CH/TiSi(210) (Si termination, lattice parameters b < c < a) by optB88-vdW//rev-vdW-DF2 (remark: the same calculation in rev-vdW-DF2 missed its lab check) → formation energy relative to CH4(g) and H2(g) 1.17 eV
substitutional chlorine impurity (Cl_O) in amorphous In-Ga-Zn-O of composition In:Ga:Zn = 3:1:1, mean over sites, Fermi level at the conduction band minimum, against ½Cl2 and ½O2 by HSE06 (remark: a learned potential made the glass; not checked against measurements; the sites that gave a value needn't be typical; some sites trap no further electrons; some of its traps are shallow in r2SCAN, and may ionise in a larger cell) → formation energy at charge -1 3.30 eV
CH2CH(C)O adsorbed on Mo(111) by RPBE//rev-vdW-DF2 (remark: the same calculation in rev-vdW-DF2 missed its lab check) → formation energy (gas-phase references: CH4, H2O, H2) 3.35 eV
an interstitial O2 molecule in amorphous In-Zn oxide (In:Zn = 1:2), at a site beside a void where it rests at charge 0 as a triplet O2 molecule, with O bonded to In at 2.52 Å, In at 2.55 Å, and O bonded to Zn at 2.49 Å, Fermi level at the conduction band minimum, against O2 gas by HSE06 (remark: a learned potential made the glass; not checked against measurements, and a related check on crystals missed; without dispersion; one site in one model) → formation energy at charge 0 1.78 eV, formation energy at charge -1 1.00 eV